First-principles data

GGA-PBEsol predicts that Rh2PdAuNi4Ge4 [I4mm] has an incompressibility of 197 GPa.
MS-B86bl predicts that CrO [P4₂/mmc] (remark: not the ground state) has an average volume per atom of 11.9 Å^3/atom.
RPA@r2SCAN predicts that VMo3 [Fm-3m] has a mixing enthalpy (reference states: Mo and V, both in space group Im3̄m) of -84.80 meV/atom.
r2SCAN+rVV10 predicts that In3Ga2AsBi4 [R3m] has a ΔEf of -0.05 eV/atom.
r²SCAN predicts that Cu2Sb-type MnAlGe [P4/nmm] (+1% biaxial strain in the (110) plane) has an out-of-plane strain normal to (110) of -0.365 %.
GGA-PBEsol predicts that SrN [C2/m] has a ΔEf of -0.62 eV/atom.
rVV10 gives NbCdI₄ [C2/m] (remark: doubtful: the cells may be in different spin or electronic states, so their differences needn't come from the stated change) an average volume per atom of 34.7 Å^3/atom.
PET-OMAD-S (machine-learned potential) predicts that ScHf₂Pt₃ [P4/mmm] has a Voigt–Reuss–Hill shear modulus of 36.21 GPa, an E_Hill of 100.4 GPa, a C11 of 167.9 GPa, a C12 of 131.2 GPa, a C13 of 135.2 GPa and a C33 of 187.1 GPa.
GGA-PBEsol gives ordered Rb₀.₅K₀.₅Au₂P [I4̄] an incompressibility of 34 GPa.
GGA-PBEsol gives RbGaPH [P63mc] (remark: without LO-TO splitting) an ω_max(Γ) of 1665 cm⁻¹.
HSEsol gives Hf₃Si [Pm3̄m] a calculated band-gap energy of 0.00 eV.
GGA-PBEsol predicts that NaCl-type BaTe (at 1 GPa) has a hole conductivity effective mass (directional harmonic mean) of 0.338 m₀.
GGA-PBEsol predicts that TaNb₂Si₆ [C222] has an electrical resistivity at 300 K of 32.2 micro-ohm cm.
HSE predicts that BaAu₂ [P6/mmm] has a ΔEf of -0.72 eV/atom.
r2SCAN+D3(BJ)-ATM predicts that Sr₂ScO₃Cl [P4/nmm] (-3% uniaxial strain along [110]) has a ⟨ε∞⟩ of 3.581 and a static refractive index n(0) averaged over directions of 1.892.
WC predicts that YCo₃B₂ [P6/mmm] has a density of states within about 0.2 eV of the Fermi energy of 0.561 states/eV per atom.